Simulation summary

[Zn(NH3)2(OH)(H2O)2]⁺ cation in water, TBP geometry, singlet / B3LYP-D4/C-PCM with 12 explicit outer waters / average Zn–N(NH₃) bond distance 2.069 Å / average Zn–O(hydroxide) bond length 1.977 Å / ⟨r(Zn–OH2)⟩ 2.245 Å / number of H-bonds donated to outer-shell waters 7 / H-bond count with outer waters (solute as acceptor) 2
H interstitial in amorphous Ga-Zn-O (Ga:Zn = 1:2), 156-atom model no. 5, EF = E_CBM, chemical potential from ½H2 / HISS (remark: a learned potential made the glass; not checked against measurements) / formation energy of the energetically most favourable site, charge +1 -0.21 eV / formation energy of the charge -1 defect at its most stable site, with only hydrides counted in the -1 state -0.63 eV
NH3 adsorbed on Mo(321), A = 1.11 nm² / rev-vdW-DF2 / WF at 7.2 per nm² 2.27 eV / mean atoms-in-molecules (Bader) net charge per adsorbate at 7.2 per square nanometre -0.10 e
Rh(CO)2(ads) → Rh(CO)(ads) + CO(ads) on Rh(211) / harmonic transition-state theory on rev-vdW-DF2 (remark: this method missed its lab check on barriers) / decadic logarithm of the forward rate coefficient in s⁻¹ at 200 °C 10.4 / decadic logarithm of the forward rate coefficient in s⁻¹ at 300 °C 10.7 / decadic logarithm of the forward rate coefficient in s⁻¹ at 400 °C 11.0 / base-10 logarithm of the per-site reverse rate constant in s⁻¹ at 300 °C and unit coverages 9.5